{"compound": "trigonal Al3CoSi2Y3", "space_group": "P31m, trigonal", "system": "neutral Co on the Si site (CoSi), vs. pure elements, 27 atoms/cell", "method": "vdW-DF-cx", "remark": "doubtful: it includes the strain energy of another functional's geometry", "defect formation enthalpy ΔH_f [eV]": 1.5}
{"compound": "SnPt3S8", "system": "neutral Pt-on-S antisite (site 1 of 4) in a sheet, 36-atom cell, from the pure elements", "method": "r²SCAN", "defect formation enthalpy ΔH_f [eV]": 2.1}